At the harmonic transition-state theory on RPBE//rev-vdW-DF2 level, the reaction AlH2* + NiCl2* → AlH2Cl* + NiCl* on Al-terminated Ni2Al3(10-11) shows a log10 of the forward rate constant in s⁻¹ (200 °C, per site at unit coverages) of 4.1, a log10 of the forward rate constant in s⁻¹ (300 °C, per site at unit coverages) of 5.6, a log10 of the forward rate constant in s⁻¹ (400 °C, per site at unit coverages) of 6.7 and a log10 of the backward rate constant in s⁻¹ (300 °C, per site at unit coverages) of 4.0.
According to harmonic transition-state theory on RPBE//rev-vdW-DF2, CH3C(C)CH3* dissociation to CH3C(C)CH2* + H* on the RuAl(110) surface exposing both Al and Ru has a log10 of the forward rate constant in s⁻¹ (200 °C) of 5.0, a log10 of the forward rate constant in s⁻¹ (300 °C) of 6.2, a log10 of the forward rate constant in s⁻¹ (400 °C) of 7.1 and a log10 of the backward rate constant in s⁻¹ (300 °C, per site at unit coverages) of 4.6.
According to harmonic transition-state theory on rev-vdW-DF2, *O3 → *O2 + *O on Rh(211) predosed with oxygen to 7.5 atoms nm⁻² (1.07 nm² surface supercell) (remark: this method missed its lab check on clean surfaces' barriers; a stray imaginary mode, so a lower structure may lie near; an adsorbed state may be short-lived; it may split as it lands; the layer rearranges into a higher form than its reference, and a lower one may exist; no saddle, as the path falls straight to the products) has a log10 of the forward rate constant in s⁻¹ (200 °C) of 12.7, a log10 of the forward rate constant in s⁻¹ (300 °C) of 12.6 and a log10 of the forward rate constant in s⁻¹ (400 °C) of 12.6.
According to harmonic transition-state theory on rev-vdW-DF2, the reaction Ni(iPr-dad)2* → Ni(CH3CH(CH3)NCHCHNC(CH3)CH3)(iPr-dad)* + H* on Ni/Si-terminated NiSi(010) (axes b < a < c) (iPr-dad: 1,4-diisopropyl-1,4-diazabutadiene) (remark: this method missed its lab check on barriers) has a log10 of the forward rate constant in s⁻¹ (200 °C) of 2.6, a log10 of the forward rate constant in s⁻¹ (300 °C) of 4.5, a log10 of the forward rate constant in s⁻¹ (400 °C) of 5.8, a log10 of the backward rate constant in s⁻¹ (300 °C, per site at unit coverages) of -3.2 and a log10 of the reaction probability per collision from the gas (300 °C) of 0.0.
At the harmonic transition-state theory on optB88-vdW//rev-vdW-DF2 level, the reaction Ru(cod)(CO)3* + O* → Ru(cod)(CO)2* + CO2* on Ru(0001) precovered with 7.5 O per nm² (1.59 nm² cell, cod: 1,5-cyclooctadiene) (remark: the same calculation in rev-vdW-DF2 missed its lab check on clean surfaces' barriers; a ligand is bound by another atom than usual; the barrier may be too low, as DFT didn't follow the whole path; DFT didn't follow the whole path; may be too fast, as any rise to the separated fragments isn't counted) shows a log10 of the forward rate constant in s⁻¹ (200 °C, per site at unit coverages) of -5.8, a log10 of the forward rate constant in s⁻¹ (300 °C, per site at unit coverages) of -2.4 and a log10 of the forward rate constant in s⁻¹ (400 °C, per site at unit coverages) of 0.0.
At the harmonic transition-state theory on rev-vdW-DF2 level, H transfer to the surface, BHOC(CF3)(CHC(CF3)(O))* → BOC(CF3)(CHC(CF3)(O))* + H*, on Ir(100) (remark: this method missed its lab check on barriers; the saddle is mainly another motion than the bond's breaking) shows a log10 of the forward rate constant in s⁻¹ (200 °C) of 11.8, a log10 of the forward rate constant in s⁻¹ (300 °C) of 11.9, a log10 of the forward rate constant in s⁻¹ (400 °C) of 12.1 and a log10 of the backward rate constant in s⁻¹ (300 °C, per site at unit coverages) of 3.7.
According to harmonic transition-state theory on RPBE//rev-vdW-DF2, the reaction Ni(CH3CH(CH2)CH3)(tmeda)Cl* + H* → Ni(tmeda)Cl* + CH3CH(CH3)CH3* on Al-terminated NiAl(100) (tmeda: tetramethylethylenediamine) (remark: a lower path, on which other bonds change too, may exist; the barrier may be far too high, as the path may not begin at the reactant's lowest pose; only an estimate, as no saddle converged) has a log10 of the forward rate constant in s⁻¹ (200 °C, per site at unit coverages) of -3.2, a log10 of the forward rate constant in s⁻¹ (300 °C, per site at unit coverages) of -0.2, a log10 of the forward rate constant in s⁻¹ (400 °C, per site at unit coverages) of 1.8 and a log10 of the backward rate constant in s⁻¹ (300 °C, per site at unit coverages) of -25.6.
At the harmonic transition-state theory on r2SCAN+rVV10//rev-vdW-DF2 level, the reaction SiH2Cl2* → SiH2Cl* + Cl* on Si-terminated PtSi(011) (axes b < a < c) precovered with 17.7 Pt per nm² (1.58 nm² cell) (remark: the same calculation in rev-vdW-DF2 missed its lab check on clean surfaces' barriers; an adsorbed state may be short-lived; it may split as it lands; the path may rise further; only an estimate, as no saddle converged; further bonds break past the saddle) shows a log10 of the forward rate constant in s⁻¹ (200 °C) of 10.8, a log10 of the forward rate constant in s⁻¹ (300 °C) of 11.1 and a log10 of the forward rate constant in s⁻¹ (400 °C) of 11.3.
At the harmonic transition-state theory on rev-vdW-DF2 level, the surface reaction SiH3N(C(CH3)(NCH(CH3)2))(CH(CH3)2)(ads) → SiH2N(C(CH3)(NCH(CH3)2))(CH(CH3)2)(ads) + H(ads) on Co(0001) (remark: this method missed its lab check on barriers; a lower, chelated state may have been missed; the path may rise further; it probably has a faster way to split; only an estimate, as no saddle converged; further bonds break past the saddle) shows a log10 of the forward rate constant in s⁻¹ (200 °C) of 10.4, a log10 of the forward rate constant in s⁻¹ (300 °C) of 10.6 and a log10 of the forward rate constant in s⁻¹ (400 °C) of 10.7.
At the harmonic transition-state theory on optB88-vdW//rev-vdW-DF2 level, Ti(CH2)Cl3(a) → TiCl3(a) + CH2(a), Ti5Si3(0001), Si/Ti termination (remark: the same calculation in rev-vdW-DF2 missed its lab check on barriers; the program warned about an electronic state) shows a log10 of the forward rate constant in s⁻¹ (200 °C) of 12.0, a log10 of the forward rate constant in s⁻¹ (300 °C) of 12.3, a log10 of the forward rate constant in s⁻¹ (400 °C) of 12.5 and a log10 of the backward rate constant in s⁻¹ (300 °C, per site at unit coverages) of 0.4.
According to harmonic transition-state theory on r2SCAN+rVV10//rev-vdW-DF2, *MoP(PF3)3 → *MoP(PF3)2 + *PF3 on β-Mo2N(001) (Mo/N-terminated) (remark: the same calculation in rev-vdW-DF2 missed its lab check on barriers; the program warned about an electronic state; only an estimate, as no saddle converged) has a log10 of the forward rate constant in s⁻¹ (200 °C) of 10.4, a log10 of the forward rate constant in s⁻¹ (300 °C) of 11.0, a log10 of the forward rate constant in s⁻¹ (400 °C) of 11.3 and a log10 of the backward rate constant in s⁻¹ (300 °C, per site at unit coverages) of 13.1.
At the harmonic transition-state theory on optB88-vdW//rev-vdW-DF2 level, the dissociation of adsorbed CHCCHCHO into adsorbed CHCHCCH and O on Pt(111) (remark: the same calculation in rev-vdW-DF2 missed its lab check on barriers) shows a log10 of the forward rate constant in s⁻¹ (200 °C) of -3.8, a log10 of the forward rate constant in s⁻¹ (300 °C) of -0.9, a log10 of the forward rate constant in s⁻¹ (400 °C) of 1.1 and a log10 of the backward rate constant in s⁻¹ (300 °C, per site at unit coverages) of 4.1.
At the harmonic transition-state theory on RPBE//rev-vdW-DF2 level, SiH3N(CH3)2* → SiH2N(CH3)2* + H* on Cl-precovered, Si-terminated tetragonal WSi2(112) (8.0 Cl/nm²) (1.24 nm² surface supercell) (remark: the surface itself rearranges; the layer has a lower arrangement that the search missed; may include a further rebuilding of the surface; may be too fast, as any rise to the separated fragments isn't counted; the reactant is unbound in this method, so this means little) shows a log10 of the forward rate constant in s⁻¹ (200 °C) of -12.9, a log10 of the forward rate constant in s⁻¹ (300 °C) of -8.6 and a log10 of the forward rate constant in s⁻¹ (400 °C) of -5.6.
At the harmonic transition-state theory on RPBE//rev-vdW-DF2 level, the reaction Al(CH3CH(CH2)CH3)I2* → Al(CH3CH(CH2)CH3)I* + I* on Al/Cu-terminated θ-CuAl2(101) shows a log10 of the forward rate constant in s⁻¹ (200 °C) of 12.3, a log10 of the forward rate constant in s⁻¹ (300 °C) of 12.3, a log10 of the forward rate constant in s⁻¹ (400 °C) of 12.3, a log10 of the backward rate constant in s⁻¹ (300 °C, per site at unit coverages) of 10.8 and a log10 of the reaction probability per collision from the gas (300 °C) of -0.5.
According to harmonic transition-state theory on RPBE//rev-vdW-DF2, the reaction Hf(N(CH3)2)2(Cp)* → Hf(N(CH3)2)(Cp)* + N(CH3)2* on Si-terminated HfSi(210) (axes b < c < a) has a log10 of the forward rate constant in s⁻¹ (200 °C) of 4.5, a log10 of the forward rate constant in s⁻¹ (300 °C) of 6.1, a log10 of the forward rate constant in s⁻¹ (400 °C) of 7.2 and a log10 of the backward rate constant in s⁻¹ (300 °C, per site at unit coverages) of 3.7.
At the harmonic transition-state theory on r2SCAN+rVV10//rev-vdW-DF2 level, the reaction Ta(CH3)3Cl2* + H* → Ta(CH3)2Cl2* + CH4* on Si-terminated TaSi2(10-12) precovered with 13.8 H per nm² (1.53 nm² cell) (remark: the same calculation in rev-vdW-DF2 missed its lab check on clean surfaces' barriers; the surface itself rearranges; the layer rearranges into a higher form than its reference, and a lower one may exist; may be too fast, as any rise to the separated fragments isn't counted) shows a log10 of the forward rate constant in s⁻¹ (200 °C, per site at unit coverages) of -1.2, a log10 of the forward rate constant in s⁻¹ (300 °C, per site at unit coverages) of 1.1 and a log10 of the forward rate constant in s⁻¹ (400 °C, per site at unit coverages) of 2.7.
At the harmonic transition-state theory on r2SCAN+rVV10//rev-vdW-DF2 level, the reaction MoH2(EtCp)2* + H* → MoH2(EtCp)* + EtCpH* on Mo(110) precovered with 9.1 H per nm² (1.75 nm² cell, EtCpH: 1-ethylcyclopentadiene) (remark: the same calculation in rev-vdW-DF2 missed its lab check on clean surfaces' barriers; an adsorbate's ring lies on the surface, and has nearly left its metal; the barrier may be too low, as DFT didn't follow the whole path; DFT didn't follow the whole path; may be too fast, as any rise to the separated fragments isn't counted) shows a log10 of the forward rate constant in s⁻¹ (200 °C, per site at unit coverages) of -21.3, a log10 of the forward rate constant in s⁻¹ (300 °C, per site at unit coverages) of -15.4 and a log10 of the forward rate constant in s⁻¹ (400 °C, per site at unit coverages) of -11.3.
According to harmonic transition-state theory on optB88-vdW//rev-vdW-DF2, the splitting of surface-bound Si3H8 into adsorbed SiH3SiHSiH3 and one hydrogen adatom on the silicon-terminated (10-12) face of NbSi2 precovered with 16.3 fluorine atoms per square nanometer (1.53 nm² surface supercell) (remark: the same calculation in rev-vdW-DF2 missed its lab check on clean surfaces' barriers; the surface itself rearranges; the layer rearranges into a lower form than its reference; it may split as it lands; the layer has a lower arrangement that the search missed; counts from the reactant's rearranged layer; may include a further rebuilding of the surface) has a log10 of the forward rate constant in s⁻¹ (200 °C) of 1.1, a log10 of the forward rate constant in s⁻¹ (300 °C) of 3.1 and a log10 of the forward rate constant in s⁻¹ (400 °C) of 4.5.
According to harmonic transition-state theory on r2SCAN+rVV10//rev-vdW-DF2, the reaction Ti(N(CH3)2)3(Cp)* → Ti(N(CH3)2)3* + (Cp)* on Si-terminated C54-TiSi2(111) precovered with 8.8 Si per nm² (1.82 nm² surface supercell) (remark: the same calculation in rev-vdW-DF2 missed its lab check on clean surfaces' barriers; the search may have missed a lower arrangement of the layer; may be too fast, as any rise to the separated fragments isn't counted) has a log10 of the forward rate constant in s⁻¹ (200 °C) of -1.6, a log10 of the forward rate constant in s⁻¹ (300 °C) of 1.2, a log10 of the forward rate constant in s⁻¹ (400 °C) of 3.1 and a log10 of the reaction probability per collision from the gas (300 °C) of -6.0.
According to harmonic transition-state theory on rev-vdW-DF2, the reaction Al(N(CH3)2)Cl* → AlCl* + N(CH3)2* on Al-terminated D023-ZrAl3(110) (remark: this method missed its lab check on barriers) has a log10 of the forward rate constant in s⁻¹ (200 °C) of 4.2, a log10 of the forward rate constant in s⁻¹ (300 °C) of 5.8, a log10 of the forward rate constant in s⁻¹ (400 °C) of 7.0 and a log10 of the backward rate constant in s⁻¹ (300 °C, per site at unit coverages) of 6.9.
According to harmonic transition-state theory on r2SCAN+rVV10//rev-vdW-DF2, decomposition of SiH3Cl* to SiH3* + Cl* on Co/Si-terminated CoSi(100) preloaded with 1.9 (Cp)/nm² (1.56 nm² surface supercell) (remark: the same calculation in rev-vdW-DF2 missed its lab check on clean surfaces' barriers; it may split as it lands; the barrier may be too high, as the path starts above the reactants' lowest state; the slab's lower magnetic state isn't used) has a log10 of the forward rate constant in s⁻¹ (200 °C) of 6.4, a log10 of the forward rate constant in s⁻¹ (300 °C) of 7.5 and a log10 of the forward rate constant in s⁻¹ (400 °C) of 8.3.
According to harmonic transition-state theory on rev-vdW-DF2, the reaction Mo((CH3)3CN)2* → Mo(CH3C(CH2)(CH3)N)((CH3)3CN)* + H* on Mo/Si-terminated tetragonal MoSi2(110) (remark: this method missed its lab check on barriers) has a log10 of the forward rate constant in s⁻¹ (200 °C) of -2.0, a log10 of the forward rate constant in s⁻¹ (300 °C) of 0.5, a log10 of the forward rate constant in s⁻¹ (400 °C) of 2.3 and a log10 of the backward rate constant in s⁻¹ (300 °C, per site at unit coverages) of 2.1.
According to harmonic transition-state theory on RPBE//rev-vdW-DF2, the reaction CO* → C* + O* on Al-terminated γ-TiAl(110) precovered with 17.5 Al per nm² (1.37 nm² surface supercell) has a log10 of the forward rate constant in s⁻¹ (200 °C) of 11.8, a log10 of the forward rate constant in s⁻¹ (300 °C) of 12.0, a log10 of the forward rate constant in s⁻¹ (400 °C) of 12.2, a log10 of the backward rate constant in s⁻¹ (300 °C, per site at unit coverages) of -2.9 and a log10 of the reaction probability per collision from the gas (300 °C) of -5.8.
At the harmonic transition-state theory on optB88-vdW//rev-vdW-DF2 level, the reaction CH2CCC* → CHCCC* + H* on Sc/Si-terminated ScSi(010) (axes c < a < b) (remark: the same calculation in rev-vdW-DF2 missed its lab check on barriers) shows a log10 of the forward rate constant in s⁻¹ (200 °C) of 3.0, a log10 of the forward rate constant in s⁻¹ (300 °C) of 4.8, a log10 of the forward rate constant in s⁻¹ (400 °C) of 6.0 and a log10 of the backward rate constant in s⁻¹ (300 °C, per site at unit coverages) of 6.4.